the reaction IrCl(CO)3* → Ir(CO)3* + Cl* on Ir(111) precovered with 7.8 O per nm², 1.03 nm² cell
functional: harmonic transition-state theory on RPBE//rev-vdW-DF2
remark: may be too fast, as any rise to the separated fragments isn't counted
log10(k1/s⁻¹), forward step, T = 200 °C: 4.7
log10(k1/s⁻¹), forward step, T = 300 °C: 6.1
log10(k1/s⁻¹), forward step, T = 400 °C: 7.1
log10(sr) at 300 °C, with sr the reactive sticking coefficient without blocking by the layer: -12.3

w-AlN, O_N-Si_Al complex, charge +1, spin 1/2, about Cs symmetry, nucleus: Si with 3 N at 1.78 Å, part of the defect and with the most spin
functional: PBEsol on HSE06 geometries
remark: this charge is never the stable one
Voronoi spin population of the atom: 0.458 electrons

sphalerite (ZnS), point defect Ni_i
functional: DFT-r2SCAN
r_min(Ni–S), charge state q = +2: 2.30 Å
r_min(Ni–S), charge state q = +1: 2.21 Å

reaction Ni(tmeda)* → Ni(CH3N(CH3)CH2CHN(CH3)CH3)* + H* on Ni/Si-terminated NiSi(010) (axes b < a < c), tmeda: tetramethylethylenediamine
functional: harmonic transition-state theory on RPBE//rev-vdW-DF2
remark: the barrier may be too low, as DFT didn't follow the whole path; the barrier may be far too high, as the path may not begin at the reactant's lowest pose
log10(k1/s⁻¹), forward step, T = 200 °C: 7.0
log10(k1/s⁻¹), forward step, T = 300 °C: 8.5
log10(k1/s⁻¹), forward step, T = 400 °C: 9.6
log10 of the backward rate constant in site⁻¹ s⁻¹ at 300 °C and unit coverages: 4.8

bare Pt(111), N atom (bonded to 2 C, and to Pt of the surface) of intact adsorbed pyridine, coverage 0.94 per nm²
functional: r²SCAN ΔSCF on r²SCAN+rVV10 geometries
remark: not checked against measurements
core-level N 1s binding-energy shift (relative to N bonded to 2 C in gaseous pyridine, after adding the adsorbate-free surface's work function): -0.91 eV
initial-state part of the N 1s shift (relative to N bonded to 2 C in gaseous pyridine, after adding the adsorbate-free surface's work function): 2.48 eV
final-state (screening) part of the N 1s shift (relative to N bonded to 2 C in gaseous pyridine, after adding the adsorbate-free surface's work function): -3.39 eV

Si3N4 on the polar faces of Al0.25Ga0.75N, Si atom (bonded to 4 N at 1.68 to 1.85 Å; 2.4 Å from the defect's centre; 1.6 Å into the amorphous Si3N4 from the interface at the N face (000-1) of Al0.25Ga0.75N) at an N vacancy (charge +3; 0.8 Å into the Al0.25Ga0.75N from the interface at the N face (000-1) of Al0.25Ga0.75N) in a stack
functional: PBEsol ΔSCF on HSE06 geometries
remark: atoms' shifts narrowly missed their lab check; one small model of the interface; a final state kept from drawing electrons into an empty level; the frozen core made Si's shifts 12% too large in test molecules
ΔEB(Si 2p) referenced to the average line position inside the a-Si3N4 layer without the defect: 1.50 eV
silicon 2p chemical shift excluding final-state screening, referred to the average photoemission line inside the amorphous Si3N4 film without the defect: 1.62 eV
final-state relaxation component of the silicon 2p photoemission shift from the average line inside the amorphous Si3N4 before the defect is introduced: -0.12 eV

intermetallic Al3Ti [#139], isolated [110] nanowire with a diameter of 1.33 nm, made, D0_22, 48-atom repeat unit (Al36Ti12), T = 300 K, axial transport
functional: DFT-r2SCAN
remark: not checked against measurements; magnetic here, unlike the bulk, perhaps spuriously
G_ball (ΔEF = -0.2 eV): 5.44 G₀
G_ball (ΔEF = -0.1 eV): 5.03 G₀
G_ball (ΔEF = +0.1 eV): 4.43 G₀
G_ball (ΔEF = +0.2 eV): 3.88 G₀

XeF2 on bare wurtzite-structured ZnO(10-10), molecular adsorption, coverage 0.75 nm⁻²
functional: rev-vdW-DF2//r²SCAN+rVV10
remark: not checked against measurements; at best metastable, as a reacted form is lower in r2SCAN+rVV10
adsorption energy, defined as E(adsorbate/surface) − E(surface) − E(free adsorbate): -0.70 eV

titanium boride TiB2 [#191], calcium diffusion by exchange with a vacancy, substituting for Ti, as a complex with a vacant Ti site
functional: optB86b-vdW on r²SCAN geometries
remark: not checked against measurements; activation energies built on it missed their lab check
in-plane migration barrier, (001) plane: 5.73 eV
Em (3D), upper bound: 9.29 eV
highest transition-state energy among the impurity hops, referenced to the ground-state impurity–vacancy complex: 3.49 eV

gas-phase dissociation SeH(hmds) → Se(hmds) + H, hmds: bis(trimethylsilyl)amido
functional: PBE0-D3(BJ)//ωB97X-D3(BJ)
remark: not checked against measurements
bond dissociation energy at 0 K: 2.72 eV

amorphous InGaZnO4, O atom (bonded to 1 In, 1 Ga and 1 Zn; 3.49 Å from the defect) at an O vacancy holding one H (charge -1; as H on metal; the missing O was bonded to 1 In, 2 Ga and 1 Zn; nearest metals Ga at 1.5 Å, Zn at 1.7 Å, In at 2.4 Å, Ga at 2.5 Å and Ga at 2.9 Å)
functional: HSE06 on r²SCAN geometries
remark: such values missed their lab check; a learned potential made the glass; it may ionize in a larger cell; metals trap two of the electrons, and in HSE06 such forms are almost never as stable as charge +1
¹⁷O quadrupole coupling constant (C_Q): 5.64 MHz

Si2Cl6* → 2 SiCl3* at the Si-terminated TaSi2(10-12) surface covered beforehand by 6.5 CH3 per square nanometre, simulation cell of 1.53 nm² in the surface plane
functional: RPBE//rev-vdW-DF2
remark: the surface itself rearranges; the barrier may be too low, as DFT didn't follow the whole path; the reactant is unbound in this method, so this means little
energy barrier for the surface reaction from the adsorbed initial state: 2.43 eV